First-principles data

Crystal & Space group & Case & Theory & Result & expt. \\
\hline
SrLa$_2$Re$_4$O$_{12}$ (strontium lanthanum rhenium oxide) & Pmm2 & - & hybrid DFT (HSE06) & density 8.88 g/cm3; ΔE vs. competing phases 99 meV/atom & - \\
ordered PaSe$_{0.8}$S$_{0.2}$ & R$\bar{3}$m & spin polarisation off & DFT (r2SCAN) & density 10.83 g/cm3; atomization energy per atom 5.89 eV/atom; electronic DOS g(E$_F$) 1.742 per eV per atom & - \\
Cu$_4$Mo$_4$S$_7$ (copper molybdenum sulfide) & Pc & spin polarisation off & r2SCAN+rVV10 & density 5.91 g/cm3; atomization energy per atom 4.72 eV/atom; electronic DOS g(E$_F$) 0.212 per eV per atom & - \\
TaSi (tantalum silicide) & C2/m & - & DFT (r2SCAN) & density 11.07 g/cm3; ΔE vs. competing phases 317 meV/atom; atomization energy per atom 6.57 eV/atom; electronic DOS g(E$_F$) 0.41 per eV per atom & - \\
MnIrB (manganese iridium boride) & Amm2 & - & DFT (r2SCAN) & density 12.42 g/cm3; ΔE vs. competing phases 34 meV/atom; atomization energy per atom 5.92 eV/atom; electronic DOS g(E$_F$) 0.29 per eV per atom & - \\
Ta4B3 & Cmcm & - & DFT (r2SCAN) & density 14.67 g/cm3; ΔE vs. competing phases 14 meV/atom; atomization energy per atom 7.97 eV/atom; electronic DOS g(E$_F$) 0.21 per eV per atom & - \\
Mn$_2$InTiTe$_5$ (manganese indium titanium telluride) & Cmcm & - & r2SCAN+rVV10 & density 6.32 g/cm3; ΔE vs. competing phases 108 meV/atom; atomization energy per atom 3.52 eV/atom; electronic DOS g(E$_F$) 0.38 per eV per atom & - \\
Ba3Fe2Sc2Ge2O5 & I4/mmm & - & DFT (r2SCAN) & density 5.59 g/cm3; ΔE vs. competing phases 37 meV/atom; atomization energy per atom 5.56 eV/atom; electronic DOS g(E$_F$) 0.17 per eV per atom & - \\
Au3SbS3 & R3c & - & r2SCAN+rVV10 & density 8.74 g/cm3; atomization energy per atom 3.50 eV/atom & - \\
Ag$_2$FeO$_4$ (silver iron oxide) & Fddd & - & DFT (r2SCAN) & density 6.00 g/cm3; ΔE vs. competing phases 84 meV/atom; atomization energy per atom 3.74 eV/atom & - \\
Fe$_2$RuPdP$_4$ (iron ruthenium palladium phosphide) & P$\bar{1}$ & - & r2SCAN+rVV10 & density 7.33 g/cm3; ΔE vs. competing phases 80 meV/atom; atomization energy per atom 4.87 eV/atom; electronic DOS g(E$_F$) 0.06 per eV per atom & - \\
Ce2Co3Al & R-3m & - & DFT (r2SCAN) & density 8.53 g/cm3; ΔE vs. competing phases 134 meV/atom; atomization energy per atom 4.46 eV/atom; electronic DOS g(E$_F$) 1.21 per eV per atom & - \\
BiCrGeO$_5$ & C2/c & - & r2SCAN+U+rVV10 & density 7.07 g/cm3; ΔE vs. competing phases 34 meV/atom & - \\
Nb-Fe-Ga-Al compound NbFe$_6$Ga$_3$Al$_2$ & P2/m & - & DFT (r2SCAN) & density 7.27 g/cm3; ΔE vs. competing phases 138 meV/atom; atomization energy per atom 4.28 eV/atom; electronic DOS g(E$_F$) 0.44 per eV per atom & - \\
Au$_2$OSe$_4$Zr & P2$_1$/m & - & r2SCAN+rVV10 & density 7.62 g/cm3; ΔE vs. competing phases 80 meV/atom; atomization energy per atom 4.40 eV/atom & - \\
Co-Rh-Bi compound CoRhBi & I$\bar{4}$m2 & - & r2SCAN+rVV10 & density 10.71 g/cm3; ΔE vs. competing phases 393 meV/atom; atomization energy per atom 4.19 eV/atom; electronic DOS g(E$_F$) 0.75 per eV per atom & - \\
CCs$_4$I$_3$N & R3m & - & DFT (r2SCAN) & density 4.10 g/cm3; ΔE vs. competing phases 49 meV/atom; atomization energy per atom 3.40 eV/atom & - \\
ScIn$_3$O$_6$ (scandium indium oxide) & P6/mmm & - & DFT (r2SCAN) & density 6.30 g/cm3; ΔE vs. competing phases 209 meV/atom; atomization energy per atom 4.97 eV/atom & - \\
MgMnFeS$_3$ (magnesium manganese iron sulfide) & P4/nmm & - & r2SCAN+rVV10 & density 3.65 g/cm3; ΔE vs. competing phases 59 meV/atom; atomization energy per atom 4.29 eV/atom; electronic DOS g(E$_F$) 0.42 per eV per atom & - \\
Rh$_2$As (rhodium arsenide) & P4/nmm & - & DFT (r2SCAN) & density 10.47 g/cm3; atomization energy per atom 4.95 eV/atom; electronic DOS g(E$_F$) 0.661 per eV per atom & - \\
ScFeP (scandium iron phosphide) & Pnma & - & DFT (r2SCAN) & density 5.05 g/cm3; ΔE vs. competing phases 63 meV/atom; atomization energy per atom 5.09 eV/atom; electronic DOS g(E$_F$) 0.19 per eV per atom & - \\
SrFe2SiO5 & Cc & - & r2SCAN+U & density 4.23 g/cm3; ΔE vs. competing phases 73 meV/atom & - \\
SrHf$_2$CoP$_4$ (strontium hafnium cobalt phosphide) & P2$_1$/m & - & DFT (r2SCAN) & density 6.91 g/cm3; ΔE vs. competing phases 131 meV/atom; atomization energy per atom 5.16 eV/atom; electronic DOS g(E$_F$) 0.22 per eV per atom & - \\
BiTi2O5 & C2/m & - & r2SCAN+U+rVV10 & density 6.04 g/cm3; ΔE vs. competing phases 51 meV/atom & - \\
AlHMnO$_4$ & Pm & - & DFT (r2SCAN) & density 4.37 g/cm3; ΔE vs. competing phases 37 meV/atom; atomization energy per atom 5.18 eV/atom & - \\
Zn2Ti3O8 & P63mc & - & DFT (r2SCAN) & density 4.72 g/cm3; ΔE vs. competing phases 42 meV/atom; atomization energy per atom 5.84 eV/atom & ZnTi1.5O4 (alloy, spinel, Fd-3m): density 4.52 g/cm³ (X-ray density) \\
Li$_2$Nb$_3$O$_3$ (lithium niobium oxide) & R$\bar{3}$m & - & DFT (r2SCAN) & density 6.30 g/cm3; ΔE vs. competing phases 163 meV/atom; atomization energy per atom 5.70 eV/atom; electronic DOS g(E$_F$) 0.30 per eV per atom & - \\
Cu3SiO5 & Cmmm & - & DFT (r2SCAN) & density 4.63 g/cm3; ΔE vs. competing phases 86 meV/atom; atomization energy per atom 4.83 eV/atom & - \\
rocksalt FeH & - & - & DFT (r2SCAN) & density 6.94 g/cm3; ΔE vs. competing phases 59 meV/atom; atomization energy per atom 3.44 eV/atom; electronic DOS g(E$_F$) 0.40 per eV per atom & - \\
Mn-Ir-Ga compound MnIrGa & I$\bar{4}$m2 & - & DFT (r2SCAN) & density 10.35 g/cm3; ΔE vs. competing phases 116 meV/atom; atomization energy per atom 4.75 eV/atom; electronic DOS g(E$_F$) 0.28 per eV per atom & - \\
RhZn$_3$Sb$_3$ (rhodium zinc antimonide) & Pnma & - & r2SCAN+rVV10 & density 7.73 g/cm3; ΔE vs. competing phases 134 meV/atom; atomization energy per atom 2.89 eV/atom; electronic DOS g(E$_F$) 0.29 per eV per atom & - \\
α-quartz SiO2 & P3221 & - & DFT (r2SCAN) & density 2.63 g/cm3; ΔE vs. competing phases -390 meV/atom; atomization energy per atom 6.47 eV/atom & density 2651 kg/m³, or 2.651 g/cm³ (quartz, single crystal, trigonal 32), cohesive energy 6.41 eV per atom (α-quartz) \\